intermetallic BaRhAg₂In₄ in R-3m, No. 166, (11-20) face, t_film = 11.5 Å / PET-OMat-S (machine-learned potential) / surface formation energy 0.53 J m-2
intermetallic Ti₃Ni in Cmcm, No. 63 / PBEsol / mean atomic volume 14.8 Å^3/atom
lead germanide (PbGe₃) in P-4m2, No. 115 / PBEsol / a-axis length 4.220 Å / c 6.056 Å
hexagonal La2O3 in P-3m1, H substituting for O (4-fold site), 1 in 27 / r2SCAN / theoretical largest energy gap near the Fermi level 4.166 eV / theoretical HOMO-LUMO gap 0.000 eV [expt.: undoped La2O3 (P-3m1): band gap = 5.4 eV]
intermetallic Ta₃W₃Mo in R3m, No. 160 / r2SCAN / a-axis length 4.532 Å / c 19.59 Å / D_calc 17.02 g/cm³ / mean NN distance 2.771 Å / minimum interatomic distance 2.767 Å
vanadium iron antimonide (VFeSb) in P6₃/mmc, No. 194, (11-20) face, t_film = 4.3 Å / r2SCAN (remark: doubtful) / surface formation energy 0.26 J m-2
intermetallic HfPdZn₄ in P4/mmm, No. 123, (101) face, t_film = 11.5 Å / r2SCAN+SOC / work function 4.20 eV
B20 PtAl in P213, Pd substituting for Al, 1 in 16 / rev-vdW-DF2 / density of states within about 0.4 eV of the Fermi energy 0.330 states/eV per atom
hafnium nickel germanide (HfNiGe₂) in P4/nmm, No. 129, (100) face, t_film = 3.8 Å / HISS+SOC (remark: doubtful) / density of states within about 0.2 eV of the Fermi energy 0.632 states/eV per atom
WTi2C2Si in P3m1, Mn substituting for Ti (site 3 of 4), 1 in 16 / r2SCAN / electron spin polarization in an energy window around EF 1.39 % / total spin magnetic moment of the cell 2.46 Bohr magnetons / largest local magnetic moment (spin contribution) 2.421 Bohr magnetons
In3Ga2Sn2 in C2/m, (110) surface, 9.1 Å film / HSE06 (remark: doubtful: it includes the strain energy of another functional's geometry) / surface formation energy 0.39 J m-2
indium monotelluride in Fm-3m, No. 225, Ru on the In site, 1 out of 16 / r2SCAN / ΔE_sub 0.87 eV
Ga₆TeSe₂S₃ in P3m1, No. 156, Si on the Ga site (site 5 of 6), x_Si = 5.56% / r2SCAN0 (remark: doubtful) / total spin magnetic moment of the cell 0.500 Bohr magnetons / largest local magnetic moment (spin contribution) 0.039 Bohr magnetons
calcium zinc germanide (CaZnGe) in P6₃/mmc, No. 194 / r2SCAN / a-axis length 4.257 Å / c 8.263 Å / D_calc 4.561 g/cm³ / mean NN distance 2.709 Å / minimum interatomic distance 2.458 Å
intermetallic MnCo₄ in I4/m, No. 87 / PBEsol (remark: doubtful) / bulk modulus 202 GPa
Ca₆O₅F in C2/m, No. 12, Se on the O site (site 3 of 3), 1 out of 15 / r2SCAN+SOC / density of states within about 0.4 eV of the Fermi energy 0.206 states/eV per atom
intermetallic CaY₂Ag₆ in P6/mmm, No. 191, (10-10) face, t_film = 7.0 Å / r2SCAN / surface formation energy 1.07 J m-2
intermetallic YRhBi₂ in P4/nmm, No. 129 / PBEsol+DMFT / maximum long-time d-shell magnetic moment in the paramagnetic phase 0.164 Bohr magnetons / maximum instantaneous local moment of a d shell 1.178 Bohr magnetons / mass enhancement m*/m 1.135
intermetallic CrIr₃ in Pm-3m, No. 221, (311) face, t_film = 4.6 Å / r2SCAN (remark: doubtful) / theoretical Eg 0.00 eV
Nb6IrSn in Pm-3, Sb substituting for Sn, 1 in 4 / r2SCAN / density of states within about 0.4 eV of the Fermi energy 1.013 states/eV per atom
TiAu12Ag3 in P4/mmm, neutral Ag vacancy (site 1 of 2), 32-atom cell, from the pure elements / PBEsol / E_f 0.81 eV
Zn₂HgSe₂Te in P3m1, No. 156, neutral Se antisite on the Hg site, 24 atoms per supercell / HSE06 / theoretical largest energy gap near the Fermi level 1.260 eV / theoretical HOMO-LUMO gap 1.260 eV
strontium calcium zinc phosphide (SrCaZnP₂) in Cmc2₁, No. 36, (100) face, t_film = 8.2 Å / r2SCAN / electron affinity (EA) 2.55 eV
chromium manganese selenide (CrMnSe₄) in P2/m, No. 10 / r2SCAN (remark: doubtful: it includes the strain energy of another functional's geometry) / formation energy per atom -0.68 eV atom⁻¹
copper aluminate in I4₁/amd, No. 141, Cd on the Cu site, 1 out of 4 / r2SCAN / electron spin polarization in an energy window around EF -90.32 % / total spin magnetic moment of the cell 3 Bohr magnetons / largest local magnetic moment (spin contribution) 0.720 Bohr magnetons
magnesium niobium carbide (Mg₂Nb₁₆C₉) in Cm, No. 8, distant dopant pair / r2SCAN+rVV10 / density of states within about 0.4 eV of the Fermi energy 0.502 states/eV per atom
intermetallic Fe₅Co in P-1, No. 2 / LDA / density of states within about 0.4 eV of the Fermi energy 0.711 states/eV per atom / electron spin polarization in an energy window around EF -12.16 % / largest local magnetic moment (spin contribution) 2.611 Bohr magnetons
intermetallic Cr₄Ni in Fmmm, No. 69, (010) face, t_film = 5.8 Å / CHGNet 0.3.0 (machine-learned potential) / surface formation energy 2.22 J m-2
tantalum(IV) sulfide in R-3m, No. 166 / r2SCAN+rVV10 / a-axis length 3.364 Å / c 36.24 Å [expt.: a = 3.32 Å (γ, C19 type, X-ray diffraction)]
Mg2Cd3HgS6 in Cm, As substituting for S (next to 3 Cd and 1 Mg), 1 in 18 / r2SCAN / a-axis length 15.28 Å / lattice parameter b 4.134 Å / c 9.777 Å / ⟨dNN⟩ (dopant site, 4-fold coordination) 2.598 Å / relative variation of the volume per atom 0.704 %
LiCaGaN2 in P21/c, P substituting for N (site 2 of 2), 1 in 16 / PET-OMat-S (machine-learned potential) / ΔE_sub 1.30 eV
intermetallic YbGa₂Al₂ in I4/mmm, No. 139, neutral Al antisite on the Yb site, 25-atom supercell, referenced to the pure elements / r2SCAN / E_f 3.33 eV